crystal; system; method; remark; result
amorphous InGaZnO4 (cooled at 3 K/ps); "O atom (neighbours Zn at 1.99 Å (which has 4 O), Zn at 2.04 Å (4 O), Zn at 2.08 Å (5 O), In at 2.20 Å (6 O); 2.51 Å from the defect) at interstitial H (charge -1; as H on metal; nearest metals Zn at 1.6 Å, Zn at 1.9 Å, In at 2.5 Å, Zn at 2.7 Å and In at 2.8 Å)"; r2SCAN ΔSCF; "not checked against measurements; a learned potential made the glass; usually not the lowest form at this charge; includes a lasting rearrangement of the glass; without the cell's charged background, about 0.2 eV higher per unit of positive charge"; core-level O 1s binding-energy shift (relative to its element's mean in the defect-free film) -0.58 eV
α-cristobalite SiO2(101) with 4.9 single silanols per nm²; "O atom (in Cl3H3HfO4Ta; bonded to H, Ta and Hf) of the adsorbed product of the step Ta-O-H* + HfCl4 → Ta-O-HfCl3* + HCl (earlier: TaCl5 binds at O-H and loses Cl as HCl, then H2O replaces the grafted group's Cl with OH, releasing HCl (four times)), coverage 0.61 per nm²"; PBEsol ΔSCF on r2SCAN+rVV10 geometries; "not checked against measurements; the product may have lower forms"; core-level O 1s binding-energy shift (relative to O bonded to 2 H in gaseous H2O) -1.69 eV